DFT results

(CH3)2NNH2* → N(CH3)2* + NH2* on CH3-precovered Ru(0001) (5.9 CH3/nm²) (1.02 nm² cell) was studied in harmonic transition-state theory on RPBE//rev-vdW-DF2 (remark: any barrier to entering the layer is left out; may be too fast, as any rise to the separated fragments isn't counted), where its common logarithm of the reaction probability per surface collision from the gas phase at 300 °C, layer blocking not included equals -15.2.

Within harmonic transition-state theory on rev-vdW-DF2, the reaction RhCp(CO)2* → Rh(CO)2* + (Cp)* on Rh(211) precovered with 11.2 H per nm² (1.78 nm² cell) (remark: this method missed its lab check on clean surfaces' barriers; only an estimate, as no saddle converged; may be too fast, as any rise to the separated fragments isn't counted) is found to have a common logarithm of the reaction probability per surface collision from the gas phase at 300 °C, layer blocking not included of 0.0.

the reaction MoCp(CO)2(NO)* → MoCp(CO)(NO)* + CO* on Mo(321) precovered with 10.8 NH per nm² (1.67 nm² cell) was studied in harmonic transition-state theory on rev-vdW-DF2 (remark: this method missed its lab check on clean surfaces' barriers; the saddle has no imaginary mode on a rigid slab; an earlier saddle may be higher; may be too fast, as any rise to the separated fragments isn't counted), where its common logarithm of the reaction probability per surface collision from the gas phase at 300 °C, layer blocking not included equals 0.0.